Calculated properties

When monoclinic SiTeS (No. 9) is calculated with r²SCAN+rVV10, the maximum eigenvalue of the hole effective-mass tensor is 1.86 m_e, the energy separation to the next band at the valence band maximum is 1.22 eV, the minimum energy separation to the next conduction band for states near the CBM is 0.00 eV and the minimum VB1–VB2 splitting over states near the VBM is 1.02 eV. When tetragonal scheelite BiVO4 (No. 88) is calculated with r²SCAN, the maximum eigenvalue of the hole effective-mass tensor is 1.87 m_e, the energy separation to the next band at the valence band maximum is 0.75 eV, the minimum energy separation to the next conduction band for states near the CBM is 0.34 eV, the minimum VB1–VB2 splitting over states near the VBM is 0.48 eV, the energy separation between the CBM and the opposite-spin conduction band edge is 0.00 eV and the abs(Ev↑ − Ev↓) is 0.00 eV. When CsInTe2 (I-4m2) is calculated with r²SCAN+rVV10, the maximum eigenvalue of the hole effective-mass tensor is 17.15 m_e, the energy separation to the next band at the valence band maximum is 1.02 eV, the minimum energy separation to the next conduction band for states near the CBM is 1.22 eV and the minimum VB1–VB2 splitting over states near the VBM is 0.00 eV. We ran r²SCAN on trigonal BaZnO2 (No. 152) and found that its maximum eigenvalue of the hole effective-mass tensor is 4.41 m_e, its energy separation to the next band at the valence band maximum is 0.08 eV, its minimum energy separation to the next conduction band for states near the CBM is 1.45 eV, its minimum VB1–VB2 splitting over states near the VBM is 0.00 eV, its energy separation between the CBM and the opposite-spin conduction band edge is 0.00 eV and its abs(Ev↑ − Ev↓) is 0.00 eV. When orthorhombic HgGeSe3 (No. 20) is calculated with r²SCAN+rVV10, the maximum eigenvalue of the hole effective-mass tensor is 1.61 m_e, the energy separation to the next band at the valence band maximum is 0.25 eV, the minimum energy separation to the next conduction band for states near the CBM is 0.51 eV and the minimum VB1–VB2 splitting over states near the VBM is 0.13 eV. We ran r²SCAN+rVV10 on tetragonal AgAuI2 (No. 122) and found that its maximum eigenvalue of the hole effective-mass tensor is 0.72 m_e, its energy separation to the next band at the valence band maximum is 0.00 eV, its minimum energy separation to the next conduction band for states near the CBM is 2.36 eV, its minimum VB1–VB2 splitting over states near the VBM is 0.00 eV, its highest conduction- or valence-band effective mass m* in any direction is 0.72 m_e and its larger of the electron and hole density-of-states effective masses is 1.79 m_e. We ran r²SCAN on tetragonal AgLuS2 (No. 109) and found that its maximum eigenvalue of the hole effective-mass tensor is 3.40 m_e, its energy separation to the next band at the valence band maximum is 0.00 eV, its minimum energy separation to the next conduction band for states near the CBM is 0.34 eV and its minimum VB1–VB2 splitting over states near the VBM is 0.00 eV. We ran r²SCAN+rVV10 on rhombohedral Zn3TeO6 (No. 146) and found that its maximum eigenvalue of the hole effective-mass tensor is 6.66 m_e, its energy separation to the next band at the valence band maximum is 0.11 eV, its minimum same-k energy spacing from the lowest conduction band to the next near the conduction band minimum is 4.30 eV, its minimum VB1–VB2 splitting over states near the VBM is 0.00 eV, its energy separation between the CBM and the opposite-spin conduction band edge is 0.00 eV and its abs(Ev↑ − Ev↓) is 0.00 eV.